DFT results

Sr2CuO4 (space group I4/mmm) by DFT (r2SCAN) => colour CIELAB (L*) 67, colour CIELAB (a*) 10, colour CIELAB (b*) -5, colour CIELAB (C*) 11